ordered In0.4Al0.6Sb (C2, monoclinic), carriers: electrons; PBEsol, with HSE06's band energies; absolute value of the Seebeck coefficient S at n = 10¹⁸ cm⁻³ (n-type, same model): 360 μV K⁻¹; acoustic-mode share of the resistance to electron transport, to the nearest 5 percent: 15 %
Ga2As2HBr (R3m); r2SCAN+rVV10 with independent particles and HSE06's gap, where absorption reaches 1 per μm; photon energy at α = 1 × 10⁴ cm⁻¹: 1.89 eV